Calculated properties

The (001) surface of KLaTe4 in P4/nbm was studied in DFT (r2SCAN), where its E_vac − E_VBM equals 2.10 eV.
Within r2SCANh, triclinic Sr16Y7Bi8SiO48 in P1 (remark: the magnetic order is undecided) is found to have a total magnetic moment per atom of 0.01 Bohr magnetons per atom.
orthorhombic LaInO3 in Pnma was studied in HSE06 with spin-orbit coupling where it matters, at 300 K, where its m*_DOS,e (HSE06) equals 0.44 m₀.
Within DFT (r2SCAN), cubic NiGe53 in F-43m is found to have a volume per atom of 22.7 A^3/atom.
Within r2SCAN+rVV10, tetragonal CdZn4Se5 in I-4 is found to have an elastic shear modulus of 26 GPa and a modulus of elasticity of 68 GPa.
Within DFT (r2SCAN), the (10-10) face of hexagonal KAg2In3 in P6/mmm is found to have a surface energy of 0.44 J/m².
orthorhombic FeCo5Ga6 in Immm was studied in DFT (r2SCAN), where its bulk modulus K equals 161 GPa.
Within DFT (r2SCAN), the (0001) face of rhombohedral Hf3Ru4In in R-3m is found to have a work function Φ of 4.31 eV.
Ba2Ag3In in Cm was studied in DFT (PBEsol), where its ΔE_f equals -0.29 eV per atom.
Li2BaMg(PO4)2 in P-3 was studied in hybrid DFT (HSE06), where its calculated bandgap equals 7.86 eV.
Within DFT (r2SCAN), tetragonal ScTi4N5 in I4/m is found to have a volume per atom of 9.8 A^3/atom.
Within hybrid DFT (HSE06), orthorhombic TlTaSe3 in Pnma is found to have a calculated direct gap E_g^dir of 0.65 eV.